| crystal | symmetry | functional | enthalpy of formation [eV atom⁻¹] | observed |
|---|---|---|---|---|
| SmHfZr4GeNbO16 | P2 | DFT-r2SCAN | -3.32 | - |
| DyWN₃ (dysprosium tungsten nitride) | Pna2₁ | DFT-r2SCAN | -1.21 | - |
| Hf2ZrTaB4 | Pm | DFT-r2SCAN | -0.79 | - |
| ZnSi₂S | R3m | DFT-HSE06 | -0.36 | - |
| EuO (europium oxide) | Fm3̄m | DFT-r2SCAN | -3.03 | formation enthalpy -607.92 kJ/mol, or -3.1503 eV/atom (298 K) |
| NiPt2Se3 | P42/mbc | DFT-HSE06 | -0.44 | - |
| Y-Mn-Ga compound YMnGa | Pnma | DFT-r2SCAN | -0.51 | - |
| RbAuAl₂Te₄ (rubidium gold aluminum telluride) | P2/m | DFT-r2SCAN | -0.62 | - |
| BiInSe₃ (bismuth indium selenide) | R3m | r2SCAN+rVV10 | -0.55 | - |
| MnCrVO₆ (manganese chromium vanadium oxide) | P4̄2₁m | HSEsol | -2.16 | - |
| Al20Si4P15 | I-4m2 | DFT-r2SCAN | -0.51 | - |
| Ga₄Bi₃Sb (gallium bismuth antimonide) | I4̄2m | DFT-r2SCAN | -0.07 | - |
| SrZn₂Sb₂ (strontium zinc antimonide) | Pnma | r2SCAN+rVV10 | -0.57 | - |
| Mg4Ta3W2Au5 | P4/mmm | DFT-r2SCAN | -0.37 | - |
| ZnSnTcN₃ (zinc tin technetium nitride) | C222 | DFT-r2SCAN | 0.17 | - |
| FeSb(P2O7)2 | Pna21 | r2SCAN+U | -2.21 | - |